Calculated properties

compound, space group, theory, share of polar phonons in the pure crystal's scattering of electrons at 600 K [%], ratio of the best axis's peak power factor with electrons at 600 K by AMSET to the worst axis's at that doping, peak power factor with electrons at 600 K by AMSET along the best axis [μW/(cm K²)], conductivity with 10¹⁹ electrons per cm³ at 600 K by AMSET [S/cm], mobility with 10¹⁹ electrons per cm³ at 600 K by AMSET [cm²/(V s)]
Si3As4, #215, "AMSET without the carriers' screening of phonons (r2SCAN's bands fitted to HSE06's, with spin-orbit coupling)", 84, 1.0, 67.1, 299, 187